{"compound": "Al2GeS", "space_group": "I-42d", "method": "PBEsol", "conduction-band effective mass [m_e]": 0.31}
{"compound": "RbCdP", "space_group": "P-6m2", "method": "LDA", "conduction-band effective mass [m_e]": 0.06}